Computed values

HSE06 gives a (110) slab of Ti3NbRu4 (P4/mmm, tetragonal) (4.3 Å film) a workfunction of 4.34 eV. PET-OMat-S (machine-learned potential) predicts that Cd_Ga in Sc3NiGa2Al3 (P31m, trigonal) (1 in 6) has an energy of substitution of 1.30 eV. r2SCAN gives a (100) slab of Ag8In3 (C2/m, monoclinic) (4.5 Å film) an average nearest-neighbor distance of 2.834 Å, an extent of the slab's atomic coordinates along the surface normal of 3.335 Å and a smallest interatomic separation of 2.775 Å. HSE06 predicts that a (110) slab of CrIrAl2 (Fm-3m, cubic) (4.2 Å film) has a workfunction of 4.72 eV. HSE06 gives La substituting for Zr (6-fold site) in Zr3AlC2 MAX phase (P63/mmc) (1 in 24) a density of states within about 0.4 eV of the Fermi energy of 0.219 states/eV per atom. HSE06 predicts that K2BaCuN6O12 (Fmmm, orthorhombic) has a computed maximum bandgap in the neighbourhood of the Fermi energy of 2.710 eV, a computed energy of the lowest unoccupied state relative to the highest occupied state of 2.710 eV and a largest on-site spin moment of 0.669 μB. PBEsol predicts that the (100) surface of Cr2AlB2 (Cmmm) (5.8 Å film) has an average nearest-neighbor distance of 2.000 Å, an extent of the slab's atomic coordinates along the surface normal of 4.364 Å and a smallest interatomic separation of 1.729 Å. PBEsol gives a (110) slab of CeAgCd2 (Fm-3m, cubic) (5.0 Å film) a workfunction of 3.53 eV. HSE06 predicts that K_Ce in CeNi2Al3 (P6/mmm, hexagonal) (1 in 6) (remark: doubtful: it includes the strain energy of another functional's geometry) has an energy of substitution of 4.31 eV. PBEsol predicts that v_Ni× in ScNi4Zn (F-43m, cubic) (24-atom cell) has a density of states within about 0.4 eV of the Fermi energy of 0.840 states/eV per atom. PBEsol predicts that Pb_Sn in Ruddlesden–Popper Ba3Sn2O7 (1 in 4) has an energy of substitution of 2.80 eV. WC predicts that Ag2MnSiS4 (I-42m, tetragonal) (remark: doubtful: it includes the strain energy of another functional's geometry) has a heat of formation of -0.38 eV atom⁻¹. r2SCAN gives a (110) slab of SrPbSe2 (P4/mmm, tetragonal) (9.2 Å film) a computed smallest direct gap of 1.270 eV. HSEsol gives a (010) slab of TiCoP (Pnma, orthorhombic) (3.5 Å film) (remark: doubtful: it includes the strain energy of another functional's geometry) a surface energy per unit area of 2.94 J/m2. PBEsol predicts that a (110) film of Ir2CoZn (about 8 Å thick) has a computed Eg of 0.00 eV. SevenNet-l3i5+D3(BJ) (machine-learned potential) gives v_F× (5-fold site) in hexagonal Rb2GeF6 (P6_3mc, hexagonal) (36-atom cell, from the pure elements) a formation enthalpy of 4.66 eV. PBEsol predicts that ScIn2AlN4 (Pm, monoclinic) (remark: doubtful) has an ε(0) of 12.0. PBEsol predicts that a (010) slab of InAl2As3 (Pmn2_1, orthorhombic) (12.4 Å film) has a computed Eg of 0.92 eV. r2SCAN+SOC gives Pd3Tl2Se2 (R-3m, rhombohedral) a heat of formation of -0.38 eV atom⁻¹. PBEsol predicts that a (100) slab of SrZnGa (Imm2, orthorhombic) (6.9 Å film) has a density of states within about 0.2 eV of the Fermi energy of 0.680 states/eV per atom. BEEF-vdW predicts that a (10-11) slab of rhombohedral V2O3 (6.0 Å film) has a workfunction of 4.32 eV. Experiment gives V2O3 (R-3c) a work function of 4.9 eV (average for clean surface). r2SCAN predicts that Ta_Rh in CsCl-type RhIn (1 in 16) has an energy of substitution of 2.62 eV. HSE06 predicts that Mg3Cd3S4Te2 (Cm, monoclinic) has a computed maximum bandgap in the neighbourhood of the Fermi energy of 1.666 eV and a computed energy of the lowest unoccupied state relative to the highest occupied state of 1.666 eV. r2SCAN+rVV10 predicts that the (110) surface of LaCoC2 (Amm2) (11.8 Å film) has a computed Eg of 0.17 eV. r2SCAN gives a (001) surface slab of TaPt2 (about 10 Å thick) a computed Eg of 0.00 eV. HSE06 gives a (010) slab of CoAsS (Pmn2_1, orthorhombic) (13.6 Å film) (remark: doubtful: it includes the strain energy of another functional's geometry) a surface energy per unit area of 2.06 J/m2. vdW-DF-cx predicts that the (001) surface of ullmannite-type IrSbSe (P213) (6.2 Å film) has a computed Eg of 0.36 eV. PBEsol gives FrK2NbO4 (I-42m) a B0 of 32 GPa. SOGGA gives a (10-10) slab of Cs2SrMnBr6 (P-3m1, trigonal) (20.0 Å film) a magnetic moment of 0.50 μ_B/atom. PET-OMat-S (machine-learned potential) predicts that Y6AlTe2 (P-62m) has a c44 of 41.68 GPa, a Poisson's ratio from the Hill-averaged bulk and shear moduli of 0.291, a longitudinal acoustic velocity (polycrystalline average) of 4.123 km s⁻¹, a speed of sound (shear waves, polycrystal) of 2.239 km s⁻¹ and a θD from the mean sound velocity of 244.7 K. MACE-MPA-0 (machine-learned potential) gives ZrPd3Hg4 (I4/mmm, tetragonal) a heat of formation of -0.09 eV atom⁻¹. r2SCAN+D3(BJ) gives a (010) slab of Ta2Mo2C3 (C2/m, monoclinic) (6.2 Å film) a surface energy per unit area of 3.82 J/m2.